{"formula": "WSi2", "sg": "I4/mmm", "case": "Al dopant on a W site", "xc": "r2SCAN meta-GGA", "remark": "not checked against measurements; may not be converged with the cell's size", "solution energy of Al relative to bulk Al and bulk W [eV]": 3.44}
{"formula": "NaZnSb", "sg": "P4/nmm", "case": "r2SCAN structure", "xc": "r2SCAN + SOC + Boltzmann transport with a constant mean free path", "remark": "the same calculation in r2SCAN missed its lab check; its Fermi surface is small, so slight doping could change this greatly; it has a gap, or nearly one, in some functional, so may be no metal; so anisotropic that a polycrystal's value can lie far from the mean", "normal Hall coefficient at 295 K (low field along a, negative for n-type conduction) [×10⁻¹⁰ m³/C]": 193, "normal Hall coefficient at 295 K in a weak magnetic field parallel to c (negative for n-type conduction) [×10⁻¹⁰ m³/C]": -47.7, "orientationally averaged weak-field ordinary Hall coefficient at 295 K [×10⁻¹⁰ m³/C]": 113}
{"formula": "short-circuited Cr(110)/wurtzite AlN(0001)/Cr(110) capacitor", "case": "monodomain ferroelectric 8 cation layers thick, bcc Cr strained to be commensurate with it, sharp interfaces", "xc": "RPBE on r2SCAN+rVV10 geometries", "remark": "not checked against measurements", "normal component of the electric field within the film (negative if directed against the polarisation) [MV/cm]": 4.4}
{"formula": "amorphous In-Ga-Zn-O (In:Ga:Zn = 2:3:1)", "case": "18 non-hydroxyl O atoms (those within 4 Å of the defect) at an O vacancy holding two H (charge +2; as one H on metal and a hydroxyl; the missing O was bonded to 1 In and 2 Ga; nearest metals Ga at 2.0 Å, In at 2.0 Å, Ga at 2.5 Å, Zn at 3.5 Å and Ga at 3.5 Å)", "xc": "r2SCAN meta-GGA", "remark": "not checked against measurements; a learned potential made the glass; without the cell's charged background, about 0.2 eV higher per unit of positive charge", "mean O 1s ΔBE (initial state, same atoms, defective minus defect-free) [eV]": 0.21}
{"formula": "Si40C44H60 model of a-SiC:H at 42 at% H", "case": "one H2O molecule, deepest energy well in a single cell, centered 2.52 Å from the closest atom of the undisturbed matrix, with a closest H–H contact of 1.72 Å", "xc": "PBE0-D3(BJ) on r2SCAN+rVV10 geometries", "remark": "not checked against measurements; the glass is a bond-switching model", "incorporation energy relative to the isolated gas species (negative if bound) [eV]": -0.38}
{"formula": "amorphous In-Ga-Zn-O (In:Ga:Zn = 1:2:1)", "case": "Ga atom (bonded to 5 O; 2.62 Å from the defect) at interstitial H (charge -1; as a hydroxyl; nearest metals Ga at 2.5 Å, Ga at 2.6 Å, Ga at 2.6 Å, Ga at 2.6 Å and In at 2.6 Å)", "xc": "r2SCAN meta-GGA", "remark": "not checked against measurements; a learned potential made the glass; metals trap two of the electrons, and in HSE06 such forms are almost never as stable as charge +1; without the cell's charged background, about 0.2 eV higher per unit of positive charge; with the core hole its sign may differ", "Ga 1s binding energy shift without final-state effects, relative to the Ga average in the defect-free film [eV]": 0.14, "initial-state Ga 1s core-level binding energy shift relative to the same atom in the defect-free structure [eV]": 0.07}
{"formula": "one Sn atom on free-standing graphene with a divacancy whose 4 rim atoms are replaced by N and O in turn", "case": "at the transition state for passing through", "xc": "r2SCAN+rVV10", "shortest tin–carbon distance [Å]": 2.06, "energy required to deform the sheet [eV]": 4.45}
{"formula": "hydroxylated α-cristobalite SiO2(101) (single silanols, 4.9 OH/nm²)", "case": "N atom (in C7H12HfNO; bonded to 2 C and Hf) of the adsorbed product of the step O-Hf(C5H5)(NMe2)2* + H2O → O-Hf(C5H5)(NMe2)(OH)* + HNMe2 (earlier: HfCp(NMe2)3 binds at O-H and loses NMe2 as HNMe2), θ = 0.61 nm⁻²", "xc": "r2SCAN on r2SCAN+rVV10 geometries", "remark": "the product may have lower forms", "initial-state Bader charge of N (no core hole) [e]": -1.30, "N Bader charge (core-hole state, incl. hole charge) [e]": -1.21, "screening electrons gained by the adsorbate with the core hole (Bader count, which overstates charge transfer)": 0.11}
{"formula": "wurtzite GaN with Sc on 41.7% of the cation sites", "case": "(0001) film at +2% biaxial strain, one quasi-random Ga28Sc20N48 cell", "xc": "r2SCAN+rVV10", "density ρ [g/cm³]": 4.837, "effective polar phonon frequency for E ⊥ c [1/cm]": 519, "effective polar optical phonon frequency parallel to the c axis [1/cm]": 412}
{"formula": "an isolated pair of neutral C and Ag atoms", "case": "lowest electronic state found, relative to the separate atoms", "xc": "scalar-relativistic PBE0", "remark": "not checked against measurements", "pair potential V(r) at r = 0.45 Å [eV]": 795.1, "pair potential V(r) at r = 0.5 Å [eV]": 595.3, "pair potential V(r) at r = 0.6 Å [eV]": 335.6, "pair potential V(r) at r = 0.7 Å [eV]": 187.6, "pair potential V(r) at r = 0.8 Å [eV]": 107.0, "pair potential V(r) at r = 0.9 Å [eV]": 62.68}
{"formula": "gaseous ReI", "case": "name: rhenium monoiodide", "xc": "PBE0-D3(BJ)//ωB97X-D3(BJ)", "remark": "not checked against measurements; a ground state's spin is unsure", "vertical IP [eV]": 7.57, "IE_ad [eV]": 7.43, "adiabatic electron affinity [eV]": 1.75}
{"formula": "Bi_5 on clean α-Al2O3(0001)", "case": "lowest-energy flat-lying configuration", "xc": "r2SCAN+rVV10", "remark": "the flat form isn't level", "minimum Bi–Bi distance within the cluster [Å]": 2.93, "d_min(O_surf) [Å]": 2.31, "cluster net charge from Bader analysis [e]": 0.10, "cluster net spin magnetic moment from Hirshfeld analysis [μ_B]": 0.9, "metal–support adhesion energy of the whole cluster, with the free cluster held in its adsorbed shape (positive if bound) [eV]": 3.12}
{"formula": "the gas-phase dissociative ionization e⁻ + MoCp2Br → MoCpBr⁺ + Cp + 2 e⁻", "xc": "B2GP-PLYP-D3(BJ)//ωB97X-D3(BJ)", "remark": "not checked against measurements", "0 K thermochemical threshold energy [eV]": 10.47}
{"formula": "amorphous In-Ga-Zn oxide (In:Ga:Zn = 1:3:6)", "case": "Ga atom (bonded to 4 O; 2.91 Å from the defect) at an O vacancy holding two H (charge +2; as one H on metal and a hydroxyl; the missing O was bonded to 1 In, 1 Ga and 2 Zn; nearest metals Ga at 1.9 Å, Zn at 2.0 Å, Zn at 2.2 Å, In at 3.1 Å and Ga at 3.5 Å)", "xc": "LAK on r2SCAN geometries", "remark": "such values missed their lab check; a learned potential made the glass", "⁷¹Ga quadrupolar coupling constant C_Q [MHz]": -17.7}
{"formula": "p(2×2) asymmetric-dimer model of clean Si(100)", "case": "recoil ejection of Si from the surface, kick along the outward normal to the Si atom, which has 3 Si-Si bonds to the surface and is outermost, 1.18 nm² cell at 0 K", "xc": "r2SCAN molecular dynamics", "remark": "this method missed its lab check on differences between elements' cohesive energies; from the kinematics of one elastic head-on hit from behind, so not a sputtering threshold", "minimum He ion energy needed to transfer the threshold recoil energy [eV]": 18.4, "minimum Ne ion energy needed to transfer the threshold recoil energy [eV]": 8.25, "minimum Ar ion energy needed to transfer the threshold recoil energy [eV]": 8.28, "minimum Kr ion energy needed to transfer the threshold recoil energy [eV]": 10.7, "minimum Xe ion energy needed to transfer the threshold recoil energy [eV]": 13.8, "electron energy E_e required to produce the threshold recoil in a head-on elastic collision [keV]": 94.1}
{"formula": "wurtzite GaN doped with 25% La on the cation sites", "case": "stress-free, one Ga36La12N48 SQS, homogeneous ferroelectric reversal along the path through the layered-hexagonal nonpolar reference", "xc": "DFT (PBEsol)", "remark": "not checked against measurements", "ferroelectric switching barrier [meV per formula unit]": 346.5, "E_reversed − E_initial (dopants fixed in place) [meV per formula unit]": 13.8, "ferroelectric polarization P_s along c, half of the total reversal 2P_s [μC cm⁻²]": 113.2}
{"formula": "Ti", "sg": "P6_3/mmc", "case": "Co interstitial defect", "xc": "r2SCAN meta-GGA", "remark": "not checked against measurements", "impurity formation energy of Co with μ_Co = E_bulk(Co) [eV]": 1.19}
{"formula": "amorphous Si3N4 with 4.3 NH2 and 4.3 NH per nm²", "case": "reaction N-H* + Ru(dmpd)2 → N-Ru(dmpd)* + Hdmpd (Ru(dmpd)2 = bis(2,4-dimethylpentadienyl)ruthenium), 1.16 nm² cell, gas at 10 Pa", "xc": "transition-state theory on HSE06-D3(BJ)//r2SCAN+rVV10", "remark": "r2SCAN+rVV10 missed its lab check on sticking probabilities; its edge-sharing tetrahedra may be unusually reactive; one patch of a glass that a learned potential made; the slab has a lower form", "activation energy of the reaction from the adsorbed state, from the local Arrhenius slope at 250 °C [eV]": 1.17, "lg(k/s⁻¹) for the reaction starting from the adsorbed state, 250 °C": 0.4, "log10 of the backward rate constant (s⁻¹) at 250 °C": 8.7, "log10 of the reactive sticking probability at 250 °C": -9.0}
{"formula": "Al(2,4-pentanedionato)(CH3)2 adsorbed on the (0001) face of Co", "case": "acac: acetylacetonate", "xc": "rev-vdW-DF2", "remark": "this method missed its lab check", "binding energy to the surface (negative if bound) [eV]": -1.28, "formation energy referenced to solid Al and gas-phase CH4, H2O and H2 [eV]": 3.40}
{"formula": "gas-phase reaction RuH2(PF3)4 → RuH(PF3)4 + H", "xc": "a collision-limit estimate on ωB97M-V//PBE0-D3(BJ) with Lindemann falloff", "remark": "not checked against measurements", "decadic logarithm of the maximum rate coefficient in s⁻¹ at 300 °C in 100 Pa of N2": -12.7}
{"formula": "gas-phase dissociation AlH2(NMe3)⁻ → AlH(NMe3) + H⁻", "xc": "ωB97M-V//ωB97X-D3(BJ)", "remark": "not checked against measurements", "ΔE_diss(0 K) [eV]": 1.98}
{"formula": "Y-doped layered hexagonal GaN (8.33% of cation sites, layers held flat)", "case": "0% biaxial strain relative to the wurtzite phase's (0001) plane, one Ga44Y4N48 SQS cell", "xc": "r2SCAN meta-GGA", "remark": "not checked against measurements", "a-axis lattice constant [Å]": 3.239, "lattice constant c [Å]": 5.193}
{"formula": "wurtzite AlN doped with 4.17% B on the cation sites", "case": "(0001) growth plane, -1% biaxial strain, disorder represented by a single quasi-random Al46B2N48 supercell", "xc": "DFT-LDA", "remark": "the same calculation in r2SCAN+rVV10 missed its lab check", "thickness-extensional coupling factor squared, k_t² [%]": 5.6}
{"formula": "HfO2", "sg": "Pca21", "case": "Pd on Hf's site", "xc": "HSE06 hybrid DFT", "remark": "less sure for a partly filled d or f shell; the host's gap may be too narrow", "(0/+) level relative to the valence band maximum [eV]": 0.78, "(0/+) level's depth below the conduction band minimum [eV]": 5.29, "(-/0) level relative to the valence band maximum [eV]": 1.96, "(-/0) level's depth below the conduction band minimum [eV]": 4.12, "(2-/-) level relative to the valence band maximum [eV]": 2.83, "(2-/-) level's depth below the conduction band minimum [eV]": 3.25}
{"formula": "NH3 on Mo(111)", "xc": "rev-vdW-DF2", "remark": "this method missed its lab check on binding energies", "ΔG of adsorption at 200 °C and a pressure of 10 Pa, harmonic adsorbate model [eV]": 0.00, "ΔG of adsorption at 300 °C and a pressure of 10 Pa, harmonic adsorbate model [eV]": 0.21, "ΔG of adsorption at 400 °C and a pressure of 10 Pa, harmonic adsorbate model [eV]": 0.42}
{"formula": "ordered Hf0.5Zr0.5O2", "sg": "Pc", "case": "N interstitial defect, polar orthorhombic phase, Hf and Zr in alternate (001) planes, charge +3, C1 symmetry, local vibrational mode: the 2nd highest of 2", "xc": "r2SCAN meta-GGA", "remark": "may lie within the host's longitudinal optical band", "kinetic energy distribution (KED) fraction for the N atom in the defect": 0.60, "modal KE fraction (O neighbour, 1.43 Å from defect N)": 0.10, "proportion of the vibrational mode's kinetic energy carried by an O neighbour 1.42 Å away from the N of the defect (greater share of 2 such neighbours)": 0.09, "proportion of the vibrational mode's kinetic energy carried by an O neighbour 1.42 Å away from the N of the defect (lesser share of 2 such neighbours)": 0.08}
{"formula": "gas-phase reaction cod → cyclo[CCH2CH2CHCHCH2CH2CH] + H", "case": "cod: 1,5-cyclooctadiene", "xc": "r2SCAN-D4//PBE0-D3(BJ)", "remark": "not checked against measurements", "molar enthalpy of reaction at 298 K [kJ/mol]": 409.5}
{"formula": "free-standing (010) slab of polar orthorhombic (Pca21) ZrO2 with 6 cation layers", "case": "polar axis: c, biaxial strain: -3%, adsorbates: none", "xc": "r2SCAN+rVV10", "remark": "this method missed its lab check", "relative change in interlayer spacing from the bulk value for cation layers 1 and 2 (layer 1 at the face with the higher vacuum level) [%]": 11.3, "relative change in interlayer spacing from the bulk value for cation layers 2 and 3 (layer 1 at the face with the higher vacuum level) [%]": 0.4, "relative change in interlayer spacing from the bulk value for cation layers 3 and 4 (layer 1 at the face with the higher vacuum level) [%]": -0.2, "relative change in interlayer spacing from the bulk value for cation layers 4 and 5 (layer 1 at the face with the higher vacuum level) [%]": 0.0, "relative change in interlayer spacing from the bulk value for cation layers 5 and 6 (layer 1 at the face with the higher vacuum level) [%]": 9.7}
{"formula": "reaction cyclo[CH2CH2CH2CH2CH2CH2]* → cyclo[CH2CH2CH2CH2CH2CH]* + H* on Si-terminated TiSi(210) (axes b < c < a)", "xc": "rev-vdW-DF2", "remark": "not checked against measurements", "reaction energy at infinite separation of the adsorbed species [eV]": 0.41}
{"formula": "NiAl", "sg": "Pm-3m", "case": "S migration by the interstitial mechanism", "xc": "r2SCAN+rVV10 on rescaled r2SCAN geometries", "remark": "not checked against measurements; the small cell strains the saddle, raising its energy", "classical energy barrier to three-dimensional migration (no ZPE) [eV]": 0.42, "E_m for 3D diffusion (incl. r2SCAN ZPE) [eV]": 0.40}
{"formula": "Ge-doped monoclinic Hf0.5Zr0.5O2 (P21/c) with 6.25% of cation sites substituted", "case": "epitaxially strained to the (001) plane of the polar phase at -3% biaxial strain, in its own lowest-energy orientation, single Hf15Zr15Ge2O64 SQS", "xc": "r2SCAN+rVV10", "mean atomic charge of Ge from Bader analysis [e]": 2.54, "mean atomic charge of Hf from Bader analysis [e]": 2.71, "mean atomic charge of Zr from Bader analysis [e]": 2.67, "mean atomic charge of O from Bader analysis [e]": -1.34}
{"formula": "4H-SiC (P63mc) with B on 2.08% of the C sites (1.0×10²¹ cm⁻³)", "case": "periodic array of neutral dopants, site beside 4 Si (quasi-cubic), at the undoped r2SCAN lattice, site symmetry 3m, no spin-orbit coupling", "xc": "TASK on r2SCAN geometries", "remark": "not checked against measurements; another form is close in energy, and other methods may prefer it; the mass is rough, as the band is strongly mixed", "doped-to-undoped band velocity ratio at the Fermi surface, corrected for supercell band folding": 0.76}